HSE06 hybrid DFT gives a zinc-on-indium substitution (next to 3 Cu, 6 In and 2 Ni) in In₃CuNi (P3m1, #156) (1 in 18) a density of states N(E) averaged over approximately EF ± 0.4 eV of 0.190 states/eV per atom.

DFT-LDA predicts that an iodine-on-sulfur substitution (site 1 of 5) in Sn₃ZrS₅Te₃ (P3m1, #156) (1 in 15) has a density of states N(E) averaged over approximately EF ± 0.4 eV of 0.295 states/eV per atom.

vdW-DF3-opt1 predicts that a neutral Mo vacancy (next to 6 Al and 6 Pt) in NbMo2Pt4Al4 (Cm) (33-atom cell) (remark: doubtful: the average over energy may be far from the value at the Fermi level itself, and can even change the other way) has a density of states N(E) averaged over approximately EF ± 0.4 eV of 0.567 states/eV per atom.

HSE06 hybrid DFT predicts that N substituting for S (site 2 of 3) in NbW3S3Se5 (Pm) (1 in 6) has a density of states N(E) averaged over approximately EF ± 0.4 eV of 0.212 states/eV per atom.